Calculated properties

According to r2SCAN+rVV10, CsLiO in Cmce has a density of 4.47 g/cm³, an energy above competing phases of 25 meV/atom and a cohesive energy of 3.32 eV/atom.
According to r2SCAN, NaScF4 in P4/nbm has a density of 3.45 g/cm³ and a cohesive energy of 5.25 eV/atom.
According to r2SCAN, Ti2ReB2 in P4/mbm has a density of 9.07 g/cm³, an energy above competing phases of -45 meV/atom, a cohesive energy of 6.76 eV/atom and a states at Fermi level of 0.21 per eV per atom.
At the r2SCAN+rVV10 level, LuHI in R-3m shows a density of 7.78 g/cm³, an energy above competing phases of -6 meV/atom, a cohesive energy of 3.88 eV/atom and a states at Fermi level of 0.09 per eV per atom.